vapor-phase SiHCl insertion into a bond of NbF5 producing Nb(SiHClF)F4 | ωB97X-D3(BJ) | interatomic distance of the former Nb–F bond in the product: 3.58 Å | MBO of the broken Nb–F bond in the product: 0.00 | d(Nb–Si) of the new bond in the product: 2.59 Å | Nb–Si Mayer bond order in the product (new bond): 0.94 | d(Si–F) of the new bond in the product: 1.59 Å | Si–F Mayer bond order in the product (new bond): 1.14